DFT results

the gas-phase dissociative ionization e⁻ + PCl2(SH) → PCl(SH)⁺ + Cl + 2 e⁻ by B2GP-PLYP-D3(BJ)//ωB97X-D3(BJ) (remark: not checked against measurements) -> 0 K thermochemical threshold energy 11.06 eV
monoclinic hafnium oxide in P21/c, Mn atom occupying a Hf lattice site (Mn_Hf), total magnetic moment 3 μB for q = 0 and 4 μB for q = -1 by DD-r²SCAN (remark: the host also self-traps holes; such values missed their lab check) -> PL FWHM (0 K, hole capture, initial charge -1) 0.53 eV
O-site F dopant in amorphous InGaZnO (In/Ga/Zn = 2/1/1), in place of an O atom that was bonded to Ga at 1.86 and 1.90 Å and In at 2.05 Å, Fermi level at the bottom of the conduction band, with 1/2 F2 and 1/2 O2 as references by HISS (remark: a learned potential made the glass; not checked against measurements; one site in one model) -> formation energy in charge state +1 -0.46 eV
bilayer of WSSe (Se-W-S from the bottom) on WSSe (S-W-Se from the bottom) midway between AbA BcB and AbA CaC stacking, stacking order: bottom → top, anions: uppercase, doping: symmetric dual gate, carrier temperature: 300 K, geometry: fixed by LDA (remark: not checked against measurements) -> electronic free-energy difference ΔF from the AbA BcB configuration at 3×10¹³ electrons/cm² 15.77 meV per unit cell
diamond cubic silicon, B at a substitutional site neighboring the Ni interstitial (B_Si–Ni_i), q = -1 by r2SCAN (remark: such values missed their lab check; one k-point can split like atoms by about 0.3 eV; the frozen core may make Si's shifts 10 to 20% too large) -> Si 2p core-electron binding energy shift ΔCEBE referenced to defect-free bulk (initial-state model, mean of 3 atoms at a distance of 2.0 Å from the defect centre) -0.22 eV, Si 2p binding energy shift relative to defect-free bulk in the initial-state approximation (single atom 3.0 Å from the defect centre) -0.28 eV, Si 2p core-electron binding energy shift ΔCEBE referenced to defect-free bulk (initial-state model, mean of 3 atoms at a distance of 3.1 Å from the defect centre) -0.25 eV, Si 2p core-electron binding energy shift ΔCEBE referenced to defect-free bulk (initial-state model, mean of 3 atoms at a distance of 3.7 Å from the defect centre) -0.25 eV, Si 2p core-electron binding energy shift ΔCEBE referenced to defect-free bulk (initial-state model, mean of 5 atoms at a distance of 3.9 Å from the defect centre) -0.30 eV, Si 2p core-electron binding energy shift ΔCEBE referenced to defect-free bulk (initial-state model, mean of 3 atoms at a distance of 4.6 Å from the defect centre) -0.33 eV
Si(C2H4NO2)(OH)4⁻ (aq), trigonal bipyramidal, singlet, ligand bound by 1 amine N; ligand, in any protonation state: glycinate by ωB97M-V/SMD//B3LYP-D4 with no outer waters -> Wiberg bond index between Si and the amine N of the ligand 0.36, lowest Si–OH WBI 0.62, maximum Si–OH Wiberg bond index 0.73
the gas-phase dissociation C6H5Cl⁻ (much stretched) → C6H4Cl (SMILES Clc1[c]cccc1) + H⁻, parent molecule: chlorobenzene by ωB97M-V//ωB97X-D3(BJ) (remark: not checked against measurements; the ion is at best metastable) -> ΔE_diss(0 K) 3.79 eV
4H-silicon carbide in P63mc, Si-on-C antisite (Si_C), 4H polytype, charge +1, spin 1/2, on the quasi-cubic site of C, about C1 symmetry, nucleus: C with 4 Si at 1.87 to 1.91 Å, 3.11 Å from the atom with the most spin, mean of 2 alike by HSE06 -> ¹³C Fermi contact term a 16.2 MHz, anisotropic ¹³C HFC A_aniso (A∥ = A_iso + 2A_aniso) 12.1 MHz, spin density integrated over the atom's Voronoi cell 0.110 electrons, s-projected spin magnetization within the atom's PAW sphere 0.004 electrons, integrated p spin density inside the atomic PAW sphere 0.067 electrons
intermediate of the gas-phase ligand exchange Al(N(CH3)2)3 + AlH3 → AlH(N(CH3)2)2 + AlH2(N(CH3)2), singlet state, old and new bonds both present by PBE0-D3(BJ)//ωB97X-D3(BJ) (remark: not checked against measurements) -> H(298 K) − ΣH(free reactants, 298 K) -179.2 kJ/mol
hydroxylated monoclinic ZrO2(-111), with 4.5 bridging OH per nm², after replacing 3.0 OH per nm² by F, 1.33 nm² cell by r²SCAN+rVV10 (remark: from a provisional projection) -> mean ICOHP of the intact Zr–O back bonds before modification, for surface Zr bonded to 1 F of the added atoms -3.94 eV, post-modification mean ICOHP of surviving back bonds to O at surface Zr bonded to 1 added F -3.96 eV
CH(ads) on F-precovered Ru(0001) with an F areal density of 7.9 × 10^14 cm⁻², surface cell area 1.02 nm² by RPBE//rev-vdW-DF2 (remark: the same calculation in rev-vdW-DF2 missed its lab check on clean surfaces) -> formation energy referenced to gas-phase CH4 and H2 1.06 eV, shift in adsorption energy vs. the clean surface (positive if weaker) 0.19 eV
gallium phosphide (GaP) in F-43m, under uniaxial tension along [100], all other stress components relaxed by r2SCAN -> transverse strain ε_⊥ orthogonal to [010] and the load under an applied tensile strain of 1% -0.3 %, transverse strain ε_⊥ orthogonal to [010] and the load under an applied tensile strain of 2.5% -0.7 %, transverse strain ε_⊥ orthogonal to [010] and the load under an applied tensile strain of 5% -1.3 %, transverse strain ε_⊥ orthogonal to [010] and the load under an applied tensile strain of 7.5% -1.9 %, transverse strain ε_⊥ orthogonal to [010] and the load under an applied tensile strain of 10% -2.4 %, transverse strain ε_⊥ orthogonal to [010] and the load under an applied tensile strain of 12.5% -2.8 %
substitutional hydrogen on an oxygen site, H_O, in amorphous indium gallium zinc oxide (In:Ga:Zn = 4:1:1), mean over sites, E_F = E_c, versus ½O2 and ½H2 by HISS (remark: a learned potential made the glass; not checked against measurements) -> formation energy in charge state +1 3.56 eV
pristine NiSi(010) in the Pnma setting with b as the smallest lattice parameter, C atom (in C4F6, which has no bond to the surface; bonded to 2 F and 2 C; one of 2 alike) of reacted octafluorocyclobutane (split into C4F6 (with no bond to the surface) and 2 × F (on Si)), θ = 0.89 nm⁻² by r²SCAN on r²SCAN+rVV10 geometries (remark: the thin slab distorts; the surface is metastable, as it has a lower form; other products may be lower) -> ground-state Bader charge of C 1.29 e
amorphous In-Zn mixed oxide with a molar In-to-Zn ratio of 1:5, O atom (bonded to 1 In and 2 Zn; 3.96 Å from the defect) at an O vacancy (charge +2; the missing O was bonded to 3 In; nearest metals In at 2.1 Å, In at 2.3 Å, In at 2.9 Å, Zn at 2.9 Å and Zn at 3.1 Å) by r2SCAN (remark: not checked against measurements; a learned potential made the glass; includes a lasting rearrangement of the glass; without the cell's charged background, about 0.2 eV higher per unit of positive charge; with the core hole its sign may differ) -> O 1s BE shift (initial state only) vs. mean O BE of the defect-free film -0.72 eV, initial-state O 1s core-level shift (CLS) from the same atom's binding energy in the pristine structure -0.15 eV
gas-phase dissociative electron attachment e⁻ + BCl2(Me-amd) → BCl2⁻ + Me-amd, Me-amd: N,N'-dimethylacetamidinato by ωB97M-V//ωB97X-D3(BJ) (remark: not checked against measurements) -> 0 K thermochemical threshold energy 3.98 eV